First-principles data

Calculations on trigonal Zn5CdTe6 [P31m, No. 157] with rMS-RPBEl yield a mean atomic volume of 30.0 Å³/atom.

With HSE03, we obtain for orthorhombic KCuO [Cmcm, No. 63] a calculated bandgap energy of 2.34 eV.

Calculations on orthorhombic Ca2PtAu5Al4 [Cmmm, No. 65] with r²SCAN+D3(BJ)-ATM yield a mean atomic volume of 18.9 Å³/atom.

Calculations on trigonal CsSnSb [P3m1, No. 156] with HSEsol yield a mean atomic volume of 39.8 Å³/atom.

Calculations on Sc2SiGeSe6 [R3] with MACE-MPA-0+D3(BJ) (machine-learned potential) yield a mean atomic volume of 23.5 Å³/atom.

Calculations on tetragonal ordered SrMg0.5Zn0.5 [P4/mmm, No. 123] (+1.12% shear, axes [100] and [001]) with LDA yield a calculated bandgap energy of 0.00 eV.

With PBEsol, we obtain for tetragonal BaMg2Zn2 [I4/mmm, No. 139] an E_f of -0.13 eV/atom.

With PET-OMat-S (machine-learned potential), we obtain for tetragonal Cu3Ni [I4/mmm, No. 139] an E_f of 0.01 eV/atom.

With PBEsol, we obtain for tetragonal La5YAu4In2 [I4mm, No. 107] (using the La5YAu4Ag2 cell parameters) (remark: without LO-TO splitting) an ω_max(Γ) of 156 cm^-1.

Calculations on chalcopyrite magnesium silicon diphosphide (using the CdSiP2 cell parameters) with HSE06 yield a calculated bandgap energy of 2.21 eV. In experiments on unstrained MgSiP2 (chalcopyrite, I-42d), the band gap is 2.03 eV (298 K, pseudodirect, E perpendicular to c, photoconductivity).

With GAM, we obtain for tetragonal CsKS [P4_2/mmc, No. 131] an E_f of -0.85 eV/atom.

Calculations on tetragonal BeZn4S5 [I-4m2, No. 119] (+2.4% (001) biaxial strain) with r2SCAN yield a lattice parameter a of 3.816 Å, a lattice parameter c of 25.91 Å, a crystal density of 3.793 g/cc, an average nearest-neighbor distance of 2.293 Å, a minimum first-shell distance around Be of 2.196 Å and a d_max from Be to its first coordination shell of 2.196 Å.

With PET-MAD-S 1.6 (machine-learned potential), we obtain for vacancy-ordered double perovskite rubidium hexabromostannate(IV) [Fm-3m, No. 225] (under biaxial strain of +2.25% in the (001) plane, other dimensions fixed) a strain energy of 2.707 meV/atom and a direction-averaged in-plane stress σ_ip (positive for tension) of 0.523 GPa.

With r2SCAN, we obtain for monoclinic Rb2SrCd2S4 [C2/m, No. 12] (-1% (001) biaxial strain) a min. optical phonon freq. at Γ (imag. as negative) of 48.16 cm^-1, a mean electronic dielectric constant ε_∞ of 4.085 and a n_avg (long-wavelength limit, mean over directions) of 2.021.

Calculations on tetragonal LaRhZnGe2 [I-4m2, No. 119] with SCAN+rVV10 yield a near-Fermi-level density of states (DOS, window half-width ≈ 0.2 eV) of 0.507 states/eV per atom.

With PBEsol, we obtain for normal spinel magnesium aluminium oxide (under biaxial strain of -2.4% in the (111) plane, other dimensions fixed) a strain energy of 17.93 meV/atom and a direction-averaged in-plane stress σ_ip (positive for tension) of -12.76 GPa.

With r²SCAN+D3(BJ), we obtain for rhombohedral Ba3Mg3SbAs2H3 [R3, No. 146] a conduction-band effective mass of 0.38 m0.

Calculations on tetragonal scheelite bismuth vanadium tetraoxide with vdW-DF2 yield an E_f of -2.27 eV/atom.

Calculations on tetragonal Ti2TaZrN4 [I4/mmm, No. 139] with MACE-MPA-0 (machine-learned potential) (remark: without LO-TO splitting) yield an ω_max(Γ) of 578 cm^-1.

Calculations on monoclinic NbSe2Cl2 [C2/m, No. 12] with LDA yield a calculated bandgap energy of 0.53 eV.

Calculations on PdAl [Pm-3m] (on the lattice of PdCu) with OFR2 yield a near-Fermi-level density of states (DOS, window half-width ≈ 0.2 eV) of 0.300 states/eV per atom and a mean magnitude of the group velocity on the Fermi surface of 10.62 10⁵ m/s.

With optPBE-vdW, we obtain for WZn7 [Fm-3m] a mean atomic volume of 15.1 Å³/atom.

Calculations on TaCuAl [I4mm] with MS1 yield an E_f of -0.21 eV/atom.

With PBEsol, we obtain for rhombohedral Li4HgN2 [R-3m, No. 166] an incompressibility of 68 GPa.